Calculated properties

[PBE0-D3(BJ)] gas-phase reaction BMe2(NiPr2) → BHMe2 + iPrN=CMe2: size of the imaginary frequency along the reaction coordinate at the transition state = 199 cm⁻¹, C-H distance of the breaking bond at the TS = 2.011 Å, B-N distance of the breaking bond at the TS = 1.781 Å, length of the incipient B-H bond at the first-order saddle point = 1.237 Å